DFT results

Within RPBE, a B dopant on a N site (BN) in rocksalt TiN (remark: not checked against measurements) is found to have an Ω_rel of 3.2 Å^3, a strain derivative of the formation energy under tensile biaxial strain in the (001) plane of -81 meV/% and a formation energy change per unit tensile strain under [100] uniaxial stress of -33 meV/%.